bixbyite indium oxide (space group Ia3̄), magnesium–vacancy complex (Mg(In)–V(In)), charge 0, spin 1, on the In site with 6 O at a mean 2.18 Å and the In site with 6 O at a mean 2.19 Å, about C1 symmetry / PBEsol on HSE06 geometries / net spin on all the In atoms: 0.01 electrons / net spin on all the Mg atoms: 0.00 electrons / net spin on all the O atoms: 1.99 electrons